Within HSE06, tetragonal perovskite lead titanate is found to have a calculated band gap of 3.2 eV.
Within PW91, RuNiAl2 [Pmmm] (P4/mmm ordering, 33% unlike pairs) is found to have a calculated band gap of 0.0 eV.
Within PBE+D3(BJ), Ba4Se3S5 [P1] is found to have a calculated band gap of 1.2 eV.
Co2InSb [P21] was studied in PBEsol, where its calculated band gap equals 0.0 eV.
Within PBEsol, zinc aluminate spinel [Fd-3m] is found to have a calculated band gap of 3.8 eV.
A two-dimensional crystal of WMoS2Te2 (biaxial in-plane strain ε = +4.8%) was studied in GLLB-SC, where its calculated band gap equals 1.0 eV.
Within HSE06, rock-salt sodium bromide [Fm-3m] (+3% biaxial strain parallel to (001)) is found to have a calculated band gap of 5.3 eV. Measurements on unstrained NaBr (Fm-3m) find a band gap of 7.7 eV (single crystal).
Na3YBr6 (sodium yttrium bromide) [Fm-3m] (at p = 6 GPa) was studied in PBE0@PBE, where its calculated band gap equals 4.9 eV.
NbSe2F [Amm2] (at 6 GPa) was studied in PBEsol, where its calculated band gap equals 0.0 eV.
Within rev-vdW-DF2, h-boron nitride [P63/mmc] (-0.5% biaxial strain parallel to (0001)) is found to have a calculated band gap of 3.5 eV. As measured, unstrained BN (hexagonal, P63/mmc) has a band gap of 5.8 eV (direct).
Within HSE06@PBE, Cs3RbClI3 [R-3m] (+2% biaxial strain parallel to (10-10), zero out-of-plane strain) is found to have a calculated band gap of 4.6 eV.
Cs2Nb2I3Br3 [Amm2] (+1% biaxial strain parallel to (001)) was studied in HSE06@PBE, where its calculated band gap equals 1.4 eV.
CoAg2Al [P3m1] (spin-unpolarized) was studied in PBE, where its calculated band gap equals 0.0 eV.
Cu2CdSnO4 [P-3m1] (-1% uniaxial strain along [1-100]) was studied in PBEsol, where its calculated band gap equals 0.0 eV.
Li3Zn [Fm-3m] was studied in LDA, where its calculated band gap equals 0.0 eV.
HgCdTe2 [R3m] was studied in PW91, where its calculated band gap equals 0.0 eV.
Within PBE, PtPd2NiSi2 [P3m1] is found to have a calculated band gap of 0.0 eV.
beta-silicon nitride (initial space group P63/m) was studied in WC, where its calculated band gap equals 4.2 eV. As measured, Si3N4 (amorphous) has a band gap of 5.0 eV (stoichiometric).
NaH (sodium hydride) [Fm-3m] was studied in GW (G0W0@PBE), where its calculated band gap equals 6.1 eV.
Within PBE, tetragonal perovskite sodium tantalate is found to have a calculated band gap of 2.3 eV. In experiments on NaTaO3 (orthorhombic perovskite, Pnma), the band gap is 4.0 eV.
PbMg3Se2Te2 [Cm] (on the lattice of PbCd3Se2Te2) was studied in HSE06@PBE, where its calculated band gap equals 2.3 eV.
Within HSE06, AuLiI2 [R3m] is found to have a calculated band gap of 1.7 eV.
Within HSE06@PBE, PbHg2ZnTe4 [Pmm2] is found to have a calculated band gap of 0.6 eV.
Na6ZnGa2 [C2/m] was studied in RPBE, where its calculated band gap equals 0.0 eV.
Ti6CN5 [P2/m] (under +3.38% shear between [010] and [100]) was studied in PBEsol, where its calculated band gap equals 0.0 eV.
AgGaOS [Pmm2] (-1.2% biaxial strain parallel to (010)) was studied in r²SCAN+D3(BJ), where its calculated band gap equals 0.0 eV.
PbHgSeTe [P3m1] was studied in r2SCAN, where its calculated band gap equals 0.3 eV.
Ba3SrMo4O16 [P1] was studied in HSE06@PBE, where its calculated band gap equals 5.8 eV.
Li2HfWO6 [R3] was studied in HSE06@PBE, where its calculated band gap equals 4.9 eV.
Within PBEsol, MgLaYO4 [I4mm] is found to have a calculated band gap of 2.7 eV.
LiInCo4Se8 [F-43m] was studied in HSE06 (remark: doubtful: the step to a band edge, which was taken from another method's bands, may not hold here), where its calculated band gap equals 0.9 eV.
Within PBE, In2BAlN4 [I-4] is found to have a calculated band gap of 1.3 eV.